1. cubic SrTiO₃, point defect Co_Ti: r2SCAN local moment on the Co atom (charge +2, in its PAW sphere) 1.61 μB, local moment on the Co atom (charge +1, in its PAW sphere) 1.38 μB, local moment on the Co atom (charge 0, in its PAW sphere) 0.88 μB, local moment on the Co atom (charge -2, in its PAW sphere) 2.66 μB, local moment on the Co atom (charge -3, in its PAW sphere) 2.35 μB
2. wurtzite BeO (P6₃mc), point defect Coᵢ: r2SCAN (remark: a lower state may be missing) local moment on the Co atom (charge +1, in its PAW sphere) 1.81 μB, local moment on the Co atom (charge 0, in its PAW sphere) 0.93 μB, local moment on the Co atom (charge -2, in its PAW sphere) 0.41 μB